Simulation summary

Cs₂KTlF₆ (111) surface [#225] by r2SCAN+rVV10 => surface energy 0.4 J/m²
mercury indium selenide (210) surface [#227] by r2SCAN+rVV10 => surface energy 0.5 J/m²
MgZn2O3 [R3m], (01-12) surface by DFT (r2SCAN) => surface energy 1.6 J/m²
MgIrH₂ (112) surface [#123] by DFT (PBEsol) (remark: perhaps lowered by a distortion) => surface energy 1.2 J/m²
SrCaAlGeO₆ (100) surface [#216] by r2SCAN+rVV10 => surface energy 1.5 J/m²
Bi₃TaO₇ (001) surface [#63] by DFT (r2SCAN) (remark: perhaps lowered by a distortion) => surface energy 0.6 J/m²
LiPd3H4 [Pbam], (001) surface by DFT (r2SCAN) => surface energy 1.0 J/m²
Fe₅Co₂₄ (211) surface [#217] by DFT (r2SCAN) => surface energy 2.6 J/m²
Sb₃O₃(BO₃) [#4], (010) slab by r2SCAN+rVV10 => surface energy 0.3 J/m²
CrPd [Cmcm], (110) surface by DFT (r2SCAN) => surface energy 1.6 J/m²
Dy₁₂Pb₄B₃C (100) surface [#229] by DFT (r2SCAN) => surface energy 1.1 J/m²
Li₃La₃Bi₄ (310) surface [#220] by DFT (r2SCAN) => surface energy 0.6 J/m²